First-principles data

Hf2ZrS6 in C2/m by r2SCAN+rVV10 → calculated direct band gap 1.31 eV, calculated Eg^SOC 1.17 eV
Na2SrV4O12 in P4/nbm by r²SCAN → static dielectric constant κ 8
KGdW2O8 (potassium gadolinium tungstate) in C2/c by r²SCAN → K root mean square displacement (1D RMSD) at 0 K 0.062 angstrom, Gd root mean square displacement (1D RMSD) at 0 K 0.031 angstrom, W root mean square displacement (1D RMSD) at 0 K 0.028 angstrom, O root mean square displacement (1D RMSD) at 0 K 0.057 angstrom
Zr2Ni2AlSb in I-42d by r²SCAN → Fröhlich coupling constant α for holes 0.262, polaronic binding energy of a hole 8.5 meV, mean energy of the longitudinal polar phonons 32 meV
KAg2FeV2O8 in P-3 by r2SCAN+U and HSE06 → electronic dielectric constant 4.40, lattice contribution to the permittivity ε_latt 8.26, refractive index 2.10, optical anisotropy Δn 0.027, R (below Eg) 0.125, electronic polarizability volume 24.0 Å³ per formula unit
NaBa4Sb3O12 in Im-3m, for T = 600 K by r²SCAN → third- to second-order force ratio F3/F2 in percent at classical thermal displacements 23, % of heat-carrying phonon scattering from 4ph processes 18, percentage contribution of tunneling to thermal conductivity 31
Ag2CdZn3Ga2S8 in P1, for T = 300 K by r²SCAN → median phonon mean free path for heat conduction 140 nm, median heat-carrier speed 2.1 km/s, τ_median of heat-conducting phonons 61 ps
Ba2MgAsP in Cmc21 by r2SCAN+rVV10 and r2SCAN (remark: signs depend on the cell's orientation) → piezo constant e15 -0.07 C/m², piezo constant e24 -0.35 C/m², piezo constant e31 -0.02 C/m², piezo constant e32 -0.35 C/m², piezo constant e33 0.45 C/m²
Ba4CaMn2MoO12 in R3m by r2SCAN+U → mean phonon frequency ⟨ω⟩ for Ba atoms 90 cm⁻¹, mean phonon frequency ⟨ω⟩ for Ca atoms 278 cm⁻¹, mean phonon frequency ⟨ω⟩ for Mn atoms 340 cm⁻¹, mean phonon frequency ⟨ω⟩ for Mo atoms 265 cm⁻¹, mean phonon frequency ⟨ω⟩ for O atoms 397 cm⁻¹
Zr2O(AsO4)2 in C2/m, for T = 300 K by r²SCAN → median phonon mean free path for heat conduction 13 nm, median heat-carrier speed 2.7 km/s, τ_median of heat-conducting phonons 4.1 ps
Tb3GaO6 in Cmc21 by r²SCAN → u_rms(Tb) along a at 298 K 0.063 angstrom, root-mean-square displacement of terbium atoms along b at 298 K 0.065 angstrom, rms vibrational amplitude of terbium in the c direction at 298 K 0.062 angstrom, u_rms(Ga) along a at 298 K 0.074 angstrom, root-mean-square displacement of gallium atoms along b at 298 K 0.066 angstrom, rms vibrational amplitude of gallium in the c direction at 298 K 0.058 angstrom
SrRh2As2 in I4/mmm by r²SCAN → relative change in cell parameter a (%) for a relative volume change of 1% 0.20, percent expansion of the c axis for 1% volume expansion 0.60